Q: What does LAK on r2SCAN geometries give for diamond (Fd-3m) with In_C defects at a concentration of 2.8×10²¹ cm⁻³ (site fraction 1.56%) (periodically repeated neutral dopants, lattice constants fixed at the undoped r2SCAN values, no SOC) (remark: not checked against measurements; the valence band edge is ill-defined)?
A: The theoretical In p in-gap level position (minority spin, mean) relative to the valence band maximum is 0.91 eV, the theoretical minimum energy of the minority-spin In p impurity band in the band gap, measured from the valence-band edge is 0.43 eV, the theoretical upper band edge of the in-gap In p level (minority spin) above the VB edge is 1.18 eV, the occupation of the minority-spin In p level in the band gap is 76 % and the fraction on the indium atom of the minority-spin In p level in the gap is 28 %.